Simulation summary

TaNb [Cmme] by optB88-vdW => calculated band gap 0.0 eV